Formula	System	Functional	Remark	Energy of the deepest minimum found relative to the separated reactants [eV]	ΔE_rxn from the most strongly bound state found to the separated products [eV]
HfF₄(100) slab	ligand transfer F* + In(CH3)3 → CH3* + InF(CH3)2, which hands CH3 to a top Hf atom (originally bonded to 6 F), 1.52 nm² surface cell	ωB97M-V//r2SCAN+rVV10	not checked against measurements	-1.66	2.66